Simulation summary

| formula | space group | method | result |
|---|---|---|---|
| K3Sc2InO6 | #12 | DFT (r2SCAN) | mean Bader charge (K) 0.81 e; mean Bader charge (Sc) 2.08 e; mean Bader charge (In) 1.87 e; mean Bader charge (O) -1.41 e |
| Ti4GaSbN2 | #187 | DFT (r2SCAN) | mean Bader charge (Ti) 1.46 e; mean Bader charge (Ga) -1.01 e; mean Bader charge (Sb) -0.97 e; mean Bader charge (N) -1.94 e |
| CaYRh2Ga | #44 | DFT (r2SCAN) | mean Bader charge (Ca) 1.32 e; mean Bader charge (Y) 1.63 e; mean Bader charge (Rh) -1.44 e; mean Bader charge (Ga) -0.07 e |
| MgSnTeO6 | #163 | DFT (r2SCAN) | mean Bader charge (Mg) 1.79 e; mean Bader charge (Sn) 2.57 e; mean Bader charge (Te) 3.42 e; mean Bader charge (O) -1.30 e |
| Mg3Ir3Cu2B | #189 | DFT (r2SCAN) | mean Bader charge (Mg) 1.62 e; mean Bader charge (Ir) -1.23 e; mean Bader charge (Cu) -0.64 e; mean Bader charge (B) 0.12 e |
| C16H28Cu4I4N4O2S2 | #2 | r²SCAN+rVV10 | mean Bader charge (N) -1.33 e; mean Bader charge (H) 0.07 e; mean Bader charge (Cu) 0.46 e; mean Bader charge (C) 0.37 e; mean Bader charge (O) -1.25 e; mean Bader charge (S) -0.04 e |
| Y2ZnIn3 | #25 | DFT (r2SCAN) | mean Bader charge (Y) 1.47 e; mean Bader charge (Zn) -0.57 e; mean Bader charge (In) -0.79 e |
| CrCu5Ga2 | P4/mmm | DFT (r2SCAN) | mean Bader charge (Cr) 0.71 e; mean Bader charge (Cu) -0.17 e; mean Bader charge (Ga) 0.08 e |